Computed values

compound	space group	case	theory	remark	conduction band minimum below the vacuum level [eV]
ZnSiO3	R3m	(11-20) surface, 6.3 Å film	DFT-r2SCAN	-	3.2
AgBr	-	thin (110)-oriented layer, slab thickness of about 14 Å	HSEsol	-	4.4
NaGaO2(110) surface	I-42d	thickness t = 5.5 Å	DFT (LDA)	-	3.3
CaTa2O6	C2/m	(010) surface, 7.6 Å film	DFT-r2SCAN	-	2.5
NaMnCl3(10-11) surface	R-3	thickness t = 10.8 Å	DFT-HSE06	-	2.1
GaB4As5	Imm2	(100) surface, 3.5 Å film	PBEsol+D3(BJ)	-	4.1
HgZnSe2	I-42d	(110) surface, 10.4 Å film	N12-SX	-	4.1
Sn2Ge3Se2Te3(11-20) surface	R3m	thickness t = 8.3 Å	DFT-HSE06	-	3.9
CdGeN2	-	thin (010)-oriented layer, about 14 Å thick, orientation given in the ordered crystal's axes, with magnesium in place of the outermost cadmium	DFT-PBEsol	-	4.4
Pb2HgS3	C2/m	(100) surface, 12.0 Å film	DFT (LDA)	-	3.8
AgBS2	-	thin (001)-oriented layer, about 9 Å thick, orientation given in the ordered crystal's axes, with oxygen in place of the outermost sulfur	DFT-PBEsol	-	4.4
Li3SbNi2O6(010) surface	C2/m	thickness t = 13.4 Å	r2SCAN+rVV10	-	3.5
Hf3N4(001) surface	C2/m	thickness t = 5.4 Å	DFT-r2SCAN	-	2.9
Bi2Te3	-	neutral Bi vacancy (V_Bi) (5-fold site) in a sheet, 30-atom supercell	r2SCAN+D3(BJ)	-	4.1
Ga3TeSeS	Cm	two-dimensional structure, 2-layer-thick film	PBEsol+D3(BJ)	doubtful	3.9
β-NaFeO2-type MgSnN2(100) surface	-	thickness t = 8.9 Å	DFT-PBEsol	-	4.5